Calculations on wurtzite-phase Al₀.₆₇Sc₀.₃₃N in which 4.17% vacancies on the cation sublattice are compensated by 4.17% vacancies on the nitrogen sublattice (fully relaxed, single Al₃₀Sc₁₆N₄₆ SQS) with HSE06 on r²SCAN+rVV10 geometries (remark: this method missed its lab check) yield a calculated band gap (counting any defect levels) of 2.76 eV.
With DFT (r2SCAN), we obtain for hexagonal wurtzite GaN having Zn on 6.25% of its cation sites and compensating vacancies on 2.08% of its N sites (fully relaxed, single Ga₄₅Zn₃N₄₇ SQS) (remark: the same calculation in HSE06 missed its lab check) a calculated band gap (counting any defect levels) of 1.20 eV.
Calculations on α-PbO₂-type TiO₂ with 1 Be substituted for Ti and 1 O vacancy per 12 formula units (stress-free P1 structure, lowest-energy arrangement identified) with HSE06 on r²SCAN+rVV10 geometries (remark: not checked against measurements; the α-PbO2-type cell's phonons weren't tested) yield a calculated band gap of 4.30 eV.
With HSE06 on r²SCAN+rVV10 geometries, we obtain for a parallel bilayer of PtSe2 in AbC BcA stacking (sites lettered from the bottom, anions in capitals) (remark: not checked against measurements) a calculated band gap of 1.37 eV.
Calculations on the 180° polarization domain wall on the (110) plane of orthorhombic Hf₀.₅Zr₀.₅O₂ (space group No. 29, Pca2_1) (with the tetragonal pattern reversed and the polar layers shifted by half a cell, cations ordered in planes that alternate along c) with HSE06 on r²SCAN+rVV10 geometries (remark: not checked against measurements) yield a calculated band gap (of a single domain, on the supercell's k-mesh) of 5.63 eV, a calculated band gap (with the walls, on the supercell's k-mesh) of 5.13 eV, a valence band edge relative to a single domain's of 0.26 eV and a conduction band edge relative to a single domain's of -0.24 eV.
With DFT-PBEsol, we obtain for rutile TiO2 with 1 Nd for Ti and 1 interstitial H in 8 formula units (lowest arrangement found, stress-free, space group P1) (remark: not checked against measurements; the rutile cell is partly reconstructed; 4f levels left out) a calculated band gap of 2.51 eV.
Calculations on oxygen-deficient Ga-doped rutile TiO₂ (2 Ti-site Ga and 1 O vacancy in 8 f.u.) (lowest-energy config. found, fully strained (101) epi film on IrO₂, SG P1) with DFT (LDA) (remark: not checked against measurements; for one orientation of the dopants) yield a calculated band gap of 2.05 eV.
With DFT (r2SCAN), we obtain for the antipolar Pbca phase of HfO₂ with 12.5% cation-site Al and 6.25% anion-site F substitution (fully relaxed, single Hf₂₈Al₄O₆₀F₄ SQS) (remark: not checked against measurements) a calculated band gap (counting any defect levels) of 4.72 eV.
Calculations on monoclinic (P21/c) HfO2 with Mg on 9.38% of the cation sites and compensating vacancies on 4.69% of the O sites (stress-free, one quasi-random Hf29Mg3O61 cell) with r²SCAN+rVV10 (remark: not checked against measurements) yield a calculated band gap (counting any defect levels) of 4.21 eV.
Calculations on polar orthorhombic (Pca21) HfO2 with Ti on 6.25% of the cation sites ((001) film at -1% biaxial strain, one quasi-random Hf30Ti2O64 cell, uniform polarization reversal through the tetragonal structure) with HSE06 on r²SCAN+rVV10 geometries yield a calculated band gap (at the transition state) of 4.80 eV.
Calculations on a bilayer of WSSe (Se-W-S from the bottom) on MoSSe (S-Mo-Se from the bottom) in AbA CaC stacking (sites lettered from the bottom, anions in capitals, strained to a common lattice) with HSE06 on r²SCAN+rVV10 geometries (remark: not checked against measurements) yield a calculated band gap of 1.78 eV.
With r²SCAN+rVV10, we obtain for monoclinic (P21/c) HfO2 with Te on 3.12% of the cation sites (stress-free, one quasi-random Hf31TeO64 cell) (remark: not checked against measurements) a calculated band gap (counting any defect levels) of 3.78 eV.
With r²SCAN+rVV10, we obtain for a bulk ZrO₂ crystal with the polar Pca2_1 structure (mechanically free) (remark: not checked against measurements) a calculated band gap of 4.39 eV.
With r²SCAN+rVV10, we obtain for the 180° domain wall on (11-20) in wurtzite LiI (the armchair inversion boundary, at -3% biaxial strain across the polar axis) (remark: not checked against measurements; small changes of the gap are unreliable) a calculated band gap (of a single domain, on the supercell's k-mesh) of 5.00 eV, a calculated band gap (with the walls, on the supercell's k-mesh) of 5.00 eV, a valence band edge relative to a single domain's of 0.01 eV and a conduction band edge relative to a single domain's of 0.02 eV.
With DFT (LDA), we obtain for a parallel bilayer of CdBr2 on InSe in AbbA BcA stacking (sites lettered from the bottom, anions in capitals, strained to a common lattice) (remark: not checked against measurements) a calculated band gap of 1.60 eV.
With r²SCAN+rVV10//rev-vdW-DF2, we obtain for beta-RuP₄ (remark: on a k-mesh that can miss the band edges) a calculated band gap of 1.34 eV. When it is measured, the band gap is 0.64 eV (h, triclinic, powder, 400 to 550 K, thermal gap, twice the resistivity activation energy, resistivity vs temperature).
Calculations on Cd-doped m-ZrO₂ (P21/c), 6.25 cat% Cd, with 3.12% compensating O vacancies (fully relaxed, single Zr₃₀Cd₂O₆₂ SQS) with hybrid DFT (HSE06) (remark: not checked against measurements) yield a calculated band gap (counting any defect levels) of 4.79 eV.
Calculations on zinc blende Al₀.₈₃Sc₀.₁₇N doped with 12.5% In on the cation sites (fully relaxed, single Al₃₄Sc₈In₆N₄₈ SQS) with HSE06 on r²SCAN+rVV10 geometries (remark: this method missed its lab check) yield a calculated band gap (counting any defect levels) of 4.10 eV.
Calculations on the 180° domain wall on (21-30) in wurtzite BeO (an IDB* with a kink every 2½ cells, whose step moves those kinks, at +4% biaxial strain across the polar axis) with r²SCAN+rVV10 (remark: not checked against measurements; small changes of the gap are unreliable) yield a calculated band gap (of a single domain, on the supercell's k-mesh) of 7.67 eV, a calculated band gap (with the walls, on the supercell's k-mesh) of 7.58 eV, a valence band edge relative to a single domain's of 0.05 eV and a conduction band edge relative to a single domain's of -0.03 eV.
Calculations on In-alloyed layered hexagonal AlN (buckling fixed at zero) with an overall In cation fraction of 25% and doped and undoped layers alternating along the c axis (Al₃₆In₁₂N₄₈ supercell, cell shape and volume relaxed to zero stress) with HSE06 on r²SCAN+rVV10 geometries (remark: this method missed its lab check) yield a calculated band gap (counting any defect levels) of 3.10 eV.
With HSE06 on r²SCAN+rVV10 geometries, we obtain for Y–Ti co-doped polar o-phase HfO₂ (Pca2_1) with Y on 6.25% and Ti on 3.12% of cation sites, compensated by vacancies on 1.56% of O sites (no applied stress, one quasirandom Hf₂₉Y₂TiO₆₃ supercell, single-domain homogeneous reversal by way of the T phase (P4_2/nmc)) (remark: the tetragonal structure is distorted) a calculated band gap (at the transition state) of 4.55 eV.
With HSE06 on r²SCAN+rVV10 geometries, we obtain for TiO₂ (rutile) ((100)-oriented film under 0% biaxial strain, space group P42/mnm) (remark: not checked against measurements) a calculated band gap of 3.40 eV.
With DFT (r2SCAN), we obtain for Pb-doped tetragonal (P42/nmc) ZrO₂ with Pb on 3.12% of cation sites and compensating vacancies on 1.56% of O sites (fully relaxed, single Zr₃₁PbO₆₃ SQS) (remark: not checked against measurements) a calculated band gap (counting any defect levels) of 3.57 eV.
With HSE06 on r²SCAN+rVV10 geometries, we obtain for polar o-ZrO₂ with 6.25% of the cations replaced by Gd and 1.56% of the O sites left vacant as compensation ((001) film, εxx = εyy = 0%, single SQS cell (Zr₃₀Gd₂O₆₃), lowest unconstrained switching pathway found, 32 f.u. switched) (remark: 4f levels left out) a calculated band gap (at the transition state) of 5.47 eV.